r2SCAN predicts that Pb5SnSe5S (space group No. 6) has a reciprocal of the direction-averaged inverse hole effective mass of 0.117 mₑ and a ΔE_mix vs. P2/m Pb5SnS6 and P2/m Pb5SnSe6 of 3.596 meV per atom.